Compound  Symmetry  Case  Functional  Remark  Result
CH3CH2CH2* → CH3CH2CH* + H*, Al/Cu-terminated η2-CuAl(001), axes b < c < a  -  -  RPBE//rev-vdW-DF2  the barrier may be too low, as DFT didn't follow the whole path  activation barrier from the adsorbed reactant 1.93 eV
ordered Hf0.5Zr0.5O2  Pc  complex formed by hydrogen in an interstitial position and aluminum on the hafnium site, polar orthorhombic phase, Hf and Zr in alternate (001) planes, charge +1, spin 1/2, about C1 symmetry, nucleus: Zr with 7 O at 2.04 to 2.29 Å, 2.28 Å from the atom with the most spin  DD-PBE0 on HSE06 geometries  a lower, rearranged state exists  quadrupole coupling eQVzz/h of ⁹¹Zr -35.1 MHz; net spin on the atom (in its Voronoi cell) -0.009 electrons
Cl/Ge(001)-(2×1), Cl-covered everywhere but the reaction site  -  reaction SiHCl3(g) → SiCl3* + H* (dissociative adsorption) at the two atoms of one dimer (bare Ge and bare Ge), 2.56 nm² cell  r2SCAN+rVV10  not checked against measurements  adsorption energy before reaction (negative if bound) -0.68 eV; reaction energy (from the separated reactants to the product) -1.61 eV
Mg_In near the a-HfO2/a-In3GaZn2O8 interface  -  1.1 Å into the amorphous In3GaZn2O8 from interface 2, at a site bonded to 6 O  HISS  one site in one model; shallow levels aren't counted  stable charge with the Fermi level at the VBM of amorphous In3GaZn2O8 1 e; stable charge with the Fermi level at the CBM of amorphous In3GaZn2O8 -1 e
RuCp2 adsorbed on bare tetragonal SrTiO3(001), SrO-ended  -  coverage 0.83 per nm², intact  r2SCAN+rVV10  the real surface's reconstruction is left out  shortest bond from adsorbate Ru to surface Sr 3.90 Å; largest change in Ru-C bond length on adsorption 0.019 Å; largest change in C-H bond length on adsorption 0.012 Å
rhombohedral bismuth(III) telluride  -  iron in an interstitial position  r2SCAN+rVV10 with HSE06 band edges  a lower state may be missing; spin-orbit coupling matters here, and is left out; less sure for a partly filled d or f shell; this method missed its lab check  transition level above valence band (+2/+1) 0.56 eV; transition level below conduction band (+2/+1) 0.28 eV
diniobium nitride (Nb2N)  P-31m  potassium on the niobium site  r2SCAN  -  Bader charge of K 0.52 e; magnetic moment of K 0 μB; relaxation volume 7.6 Å³; shortest K-N distance 2.35 Å; shortest K-Nb distance 3.00 Å
AlH2(MeCp) adsorbed on Al-terminated D023-ZrAl3(110)  -  -  detailed balance with unit sticking on RPBE//rev-vdW-DF2  the same calculation in rev-vdW-DF2 missed its lab check on binding energies  log10 of the desorption rate constant in s⁻¹ (200 °C) 2.9; log10 of the desorption rate constant in s⁻¹ (300 °C) 5.6; log10 of the desorption rate constant in s⁻¹ (400 °C) 7.5
SiH3Cl adsorbed on (100)-oriented, Co/Si-terminated CoSi after prior adsorption of 3.4 CH2CHCH2 per nm²  -  1.17 nm² cell  r2SCAN+rVV10//rev-vdW-DF2  the same calculation in rev-vdW-DF2 missed its lab check on clean surfaces; the layer rearranges into a higher form than its reference, and a lower one may exist; it may split as it lands; the slab's lower magnetic state isn't used  adsorption energy (negative if bound) -1.17 eV; change in adsorption energy from the clean surface (positive if weaker) 0.62 eV
Rh(cyclo[C(CHCH3)CHCHCHCH])(chd) at Rh(100)  -  chd: 1,3-cyclohexadiene  rev-vdW-DF2  this method missed its lab check; a bond is so stretched that an adsorbate may be little more than its pieces; an adsorbate's ring lies on the surface, and has nearly left its metal  formation energy (against Rh(s), CH4(g) and H2(g)) 9.20 eV
reaction Ni(dmap)2* → Ni(dmap)* + dmap* on Al/Ni-terminated NiAl(110) precovered with 21.9 Ni per nm²  -  1.64 nm² cell, dmap: 1-dimethylamino-2-propoxide  r2SCAN+rVV10//rev-vdW-DF2  the same calculation in rev-vdW-DF2 missed its lab check on clean surfaces' barriers; may include the slab's own magnetism; the program warned about an electronic state; DFT didn't follow the whole path  activation barrier from the adsorbed reactant 0.65 eV; energy of the transition state relative to the gas-phase reactant -3.01 eV
structurally rearranged model of a-Si3N4 with F and NH species  -  one impact of a neutral 50 eV Ar atom, incident at 55° from the normal, on a line that passes 0.90 Å from H 0.7 Å above the top and 0.89 Å from N at the top, slab at 0 K, depths below the host's highest atom, negative above it  r2SCAN molecular dynamics  one trajectory, not a mean; a learned potential made the glass  distance from the projectile to its nearest atom (at 22.6 fs) 1.61 Å; distance from the projectile to its nearest atom (at 28.7 fs) 1.88 Å; distance from the projectile to its nearest atom (at 63.4 fs) 2.72 Å; distance from the projectile to its nearest atom (at 100.7 fs) 2.15 Å; distance from the projectile to its nearest atom (at 131.2 fs) 3.06 Å; distance from the projectile to its nearest atom (at 173.2 fs) 3.67 Å
cyclo[CH(SiI2)CHCHCHCH]* dissociating to (Cp)* + SiI2* on the molybdenum/silicon-terminated tetragonal MoSi2(110) surface  -  -  rev-vdW-DF2  this method missed its lab check  activation barrier from the adsorbed reactant 0.88 eV
gas-phase protolysis TaH2Cp2Cl + HCl → TaHCp2Cl2 + H2  -  -  transition-state theory with Eckart tunneling on PW6B95-D3(BJ)//ωB97X-D3(BJ)  the same calculation in ωB97M-V missed its lab check on rates  log10 of the rate constant in cm³ molecule⁻¹ s⁻¹ (100 °C, high-pressure limit) -20.3; log10 of the rate constant in cm³ molecule⁻¹ s⁻¹ (200 °C, high-pressure limit) -18.8; log10 of the rate constant in cm³ molecule⁻¹ s⁻¹ (300 °C, high-pressure limit) -17.8; log10 of the rate constant in cm³ molecule⁻¹ s⁻¹ (400 °C, high-pressure limit) -17.1
monoclinic HfO2  P21/c  Ca on Hf's site next to W on Hf's site, charge 0, atom: W with 7 O at 1.83 to 2.23 Å, part of the defect  HSE06 ΔSCF on r2SCAN geometries  such values missed their lab check, which had only other elements  core-level W 4f binding-energy shift (relative to W on Hf's site at charge +2) -0.55 eV
platinum dialuminide (PtAl2)  Fm-3m  fluorite-type structure, in uniaxial strain normal to (110), lateral lattice held  PBEsol  not checked against measurements; in r2SCAN an instability sets in before the peak  ideal strength in uniaxial strain (first peak of the true stress) 24.9 GPa; engineering tensile strain at the peak stress 22.4 %